First-principles data

## Ir3Co [P-6m2], Pd substituting for Ir (next to 12 Ir), 1 in 27
PBEsol results
density of states within about 0.4 eV of the Fermi level: 1.161 states/eV per atom
spin polarisation near the Fermi level: 2.16 %
net spin moment of the cell: 17.12 μB
largest spin moment on one atom: 1.683 μB

## SrLa<sub>2</sub>InN [P2/m, #10], Al dopant on an In site, 1 in 6
HSE06 results
substitution energy: 0.77 eV

## AgIn8 [I4/mmm], (100) surface, 14.7 Å film
SevenNet-0 (machine-learned potential) results
surface energy: 0.26 J/m2

## PbCdSn2SeS3 [Cm]
LDA results
remark: doubtful: the cell and its end members may not have kept one structure
energy of mixing from PbCdSn2Se4 and PbCdSn2S4 in the C2/m structure: 3.396 meV/atom

## Ca<sub>3</sub>Pd<sub>2</sub>Sn<sub>3</sub>(010) [C2/m, #12], 9.2 Å film
AM05 results
calculated band gap: 0.00 eV

## CrTi<sub>2</sub>NbN<sub>4</sub> [R3m, #160]
PBEsol results
density of states within about 0.4 eV of the Fermi level: 0.438 states/eV per atom
spin polarisation near the Fermi level: 2.16 %
largest spin moment on one atom: 1.899 μB

## Zr<sub>4</sub>InGeN<sub>2</sub> [P-6m2, #187], neutral In vacancy defect, 32-atom cell, from the pure elements
PBEsol results
remark: doubtful
formation energy: 2.72 eV

## Co3PdNi4 [Pmm2], Au substituting for Co (next to 6 Co, 2 Ni and 4 Pd), 1 in 12
v2-sregTM results
density of states within about 0.4 eV of the Fermi level: 1.047 states/eV per atom
spin polarisation near the Fermi level: -69.27 %
net spin moment of the cell: 31.67 μB
largest spin moment on one atom: 1.877 μB

## Cr<sub>2</sub>Ga<sub>2</sub>SeS<sub>5</sub> [Cm, #8]
optB88-vdW results
largest spin moment on one atom: 2.879 μB

## Ba2Pt2Al [R-3m], (11-20) surface, 6.5 Å film
HSE06 results
remark: doubtful: it includes the strain energy of another functional's geometry
surface energy: 0.59 J/m2

## Ag<sub>2</sub>ZnSiO<sub>4</sub>(100) [I-4, #82], 4.9 Å film
HSE06 results
calculated band gap: 3.12 eV

## NiAg<sub>2</sub>Cu<sub>4</sub> [I4mm, #107]
r²SCAN results
lattice constant a: 2.791 Å
lattice constant c: 23.27 Å
density: 9.683 g/cm³
mean distance to the nearest neighbour: 2.516 Å
shortest distance between two atoms: 2.429 Å

## CaNiSi<sub>3</sub> [I4mm, #107], neutral antisite Ni on the Ca sublattice, 25-atom cell
HISS results
density of states within about 0.4 eV of the Fermi level: 0.253 states/eV per atom

## In6GaNAs6 [Cm], neutral As vacancy (site 3 of 6), 42-atom cell
r²SCAN results
calculated gap between filled and empty levels: 0.000 eV

## Ga<sub>4</sub>As<sub>3</sub>Bi [P-43m, #215]
PET-OMat-S+D3(BJ) (machine-learned potential) results
formation energy: -0.14 eV/atom

## ordered BaSe<sub>0.5</sub>Te<sub>0.5</sub> [Pmmn, #59]
r²SCAN results
formation energy: -2.24 eV/atom

## Cd<sub>3</sub>ZnSeTe<sub>3</sub> [Pm, #6], neutral antisite Se on the Te sublattice (next to 3 Cd and 1 Zn), 32-atom cell
PBEsol results
mean outward shift of the defect site's first shell of neighbours: -0.135 Å
largest shift of a host atom: 0.140 Å

## MgHg<sub>2</sub>ZnTe<sub>4</sub> [R3m, #160], neutral antisite Hg on the Te sublattice (next to 3 Hg and 1 Zn), 32-atom cell
PBEsol results
remark: doubtful
calculated widest gap near the Fermi level: 0.406 eV

## WC-type TaN, Ba dopant on a Ta site, 1 in 18
optB88-vdW results
density of states within about 0.4 eV of the Fermi level: 0.200 states/eV per atom

## Mo<sub>5</sub>Al<sub>3</sub> [C2/c, #15], Cr dopant on a Mo site (14-fold site), 1 in 20
r²SCAN results
density of states within about 0.4 eV of the Fermi level: 0.596 states/eV per atom

## Fr<sub>2</sub>KAgF<sub>6</sub> [Fm-3m, #225], neutral F vacancy defect, 30-atom cell
SG4 results
density of states within about 0.4 eV of the Fermi level: 0.455 states/eV per atom

## BaCaC2O6 [P21/m]
HISS results
calculated smallest direct gap: 7.773 eV

## Sc2ZrNiCu2Al2Ga [Amm2]
r²SCAN results
mean distance from Ga to its 12 nearest neighbours: 2.840 Å

## hP16-WB<sub>3</sub>
r2SCAN+SOC results
density of states within about 0.4 eV of the Fermi level: 0.084 states/eV per atom

## Al<sub>4</sub>ZrSiO<sub>10</sub> [Amm2, #38]
HSE06 results
volume: 10.1 Å³/atom

## Y<sub>3</sub>Rh<sub>2</sub>Sn(101) [P4/mmm, #123], 9.7 Å film
r²SCAN results
work function: 3.24 eV

## Mg<sub>3</sub>IrCu<sub>2</sub>(10-10) [P-3m1, #164], 11.4 Å film
TM results
density of states within about 0.2 eV of the Fermi level: 0.371 states/eV per atom

## RbHS(100) [Cmcm, #63], 12.2 Å film
MS1 results
electron affinity: 0.89 eV

## Li2ReBr6 [P-31m], sheet, 1 layer
r2SCAN+rVV10 results
remark: not the ground state
mean distance to the nearest neighbour: 2.562 Å
height between the outermost atoms: 2.942 Å
lattice constant a: 6.557 Å

## Y<sub>6</sub>CoCu<sub>5</sub> [C2/m, #12]
r²SCAN results
lattice constant a: 8.428 Å
lattice constant b: 14.58 Å
lattice constant c: 4.866 Å

## IrPdSi<sub>2</sub> [P2<sub>1</sub>/m, #11]
PET-OMat-S (machine-learned potential) results
bulk modulus: 174 GPa

## TiFeCuAl(110) [F-43m, #216], 4.1 Å film
PET-OMat-S (machine-learned potential) results
surface energy: 1.71 J/m2